| formula | symmetry | method | atomic volume [Å3/atom] |
|---|---|---|---|
| Mn3CaLi2O8 | R-3m | SevenNet-l3i5 (machine-learned potential) | 12.0 |